Calculated properties

Ge(110) with top-site H termination (one H per top Ge atom) and 6.6 Br per nm² substituted for H, removal of one surface atom as GeBr2(g), simulation cell with a 1.36 nm² cross-section parallel to the surface by rev-vdW-DF2//r2SCAN+rVV10 (remark: not checked against measurements; an upper bound) => removal energy at the easiest site found, with any ligands taken from the surface 1.78 eV
initially bare 4H-SiC(11-20) after adsorption of 7.5 HF per nm², removal of one surface atom as SiF(g), simulation cell with a 1.07 nm² cross-section parallel to the surface by r2SCAN+rVV10 (remark: not checked against measurements; an upper bound) => removal energy at the easiest site found, with any ligands taken from the surface 9.42 eV